Formula, Space group, Theory, "Relative permittivity ε_r (electronic contribution, averaged over directions)", Direction-averaged n(0)
AgO₃SVZn, P1, GGA-PBEsol, 5.461, 2.337